compound, space group, measured, functional, remark, formation energy per atom [eV/atom]
Nb3VMo2Si4, "Amm2, #38", -, PBEsol, -, -0.57
TaO2, "I41/a, #88", -, HSE06, doubtful: it includes the strain energy of another functional's geometry, -2.70
FeCoPtNi, "I-4m2, #119", -, MS-B86bl, doubtful: it includes the strain energy of another functional's geometry, -0.19
Ba2ZrMnO6, Fm-3m, -, HSE06, not the ground state, -2.83
Zn2GeSi2O8, "C2/m, #12", -, r²SCAN, -, -2.18
Ga3AlP2NAs, "Pm, #6", -, MS2, doubtful: it includes the strain energy of another functional's geometry, -0.33
MoWTe4, Pmn21, -, OFR2, doubtful: it includes the strain energy of another functional's geometry, -0.21
Co5Al, "P-62m, #189", -, HSE06, doubtful: it includes the strain energy of another functional's geometry, -0.04
Ca4MgS5, Immm, -, r²SCAN, -, -2.27
Co3PtNi2, "P3m1, #156", -, HSE06, doubtful: it includes the strain energy of another functional's geometry, -0.10
α-Bi2O3, P21/c, formation enthalpy -577 kJ/mol (298 K), r²SCAN, doubtful: it includes the strain energy of another functional's geometry, -1.31
TlHfSe2Cl, "P21/m, #11", -, PBEsol, -, -1.19
CoAl6Ge2, "P-62m, #189", -, r²SCAN, -, -0.11
NpAsS, "P4/nmm, #129", -, PET-OMat-S (machine-learned potential), -, -1.12
SrLaCuTe3, "P21/m, #11", -, r²SCAN, -, -1.46
Ag2SiSe3, "Cmc21, #36", -, LDA, doubtful: it includes the strain energy of another functional's geometry, -0.17
ordered K0.4Li0.6Br, "C2/m, #12", -, MACE-MPA-0 (machine-learned potential), -, -1.75
columbite-type SnO2, -, "SnO2 (tetragonal, P42/mnm): formation enthalpy -580.7 kJ/mol (298 K)", r²SCAN, -, -1.85
CoAuSn6, R-3, -, PET-OMat-S (machine-learned potential), -, -0.03
Y3PdZn2, "P4/mmm, #123", -, SG4, doubtful: it includes the strain energy of another functional's geometry, -0.52
Nb2RhCo, P4/mmm, -, OFR2, doubtful: it includes the strain energy of another functional's geometry, -0.23
RuCo2Pt2Al5, "Amm2, #38", -, HSE06, doubtful: it includes the strain energy of another functional's geometry, -0.81
K2CuNbSe4, Fddd, -, r²SCAN, -, -1.11
YScZr6Cu4, "I4mm, #107", -, PET-OMat-S (machine-learned potential), -, -0.11